{"formula": "OZn", "case": "ε_[11̄00] = -1%, uniaxial", "xc": "rigid-ion Morse (force field)", "lowest zone-center optical phonon frequency (negative if imaginary) [cm⁻¹]": 107.9}